Q: What does r2SCAN meta-GGA give for Na2PdGeO4 (P4/nmm, No. 129) (non-spin-polarized)?
A: The theoretical density is 4.05 g/cm^3 and the cohesive energy is 4.18 eV/atom.

Q: What does r2SCAN meta-GGA give for Tl2Sr(SeO4)2 (R-3m, No. 166)?
A: The mean atomic volume is 16.4 Å^3/atom.

Task: estimate the DFT (PBEsol) result for KVO3 (C2/c).
Answer: theoretical density 2.71 g/cm^3
Measurements on KVO3 (orthorhombic, Pbcm) find a density of 2.848 g/cm³ (calculated from measured cell, X-ray density).

Q: What does r2SCAN+D3 give for Cd4GaSbTe4 (R3m, No. 160)?
A: The enthalpy of formation is -0.44 eV/atom.

Q: What does r2SCAN+U give for CoSnO3 (R3c, No. 161)?
A: The mean atomic volume is 11.3 Å^3/atom.

Q: What does r2SCAN meta-GGA give for CaFe2Ni3 (P6/mmm, No. 191)?
A: The theoretical density is 6.41 g/cm^3, the decomposition energy (negative if stable) is 28 meV atom⁻¹, the cohesive energy is 4.30 eV/atom and the Fermi-level density of states is 0.36 per eV per atom.

Task: estimate the r2SCAN+U result for BeNi2OF4 (I41/amd, No. 141).
Answer: mean atomic volume 11.0 Å^3/atom

Task: estimate the DFT (PBE) result for Mg2NiGe (I4/mmm, No. 139).
Answer: calculated band gap Eg 0.00 eV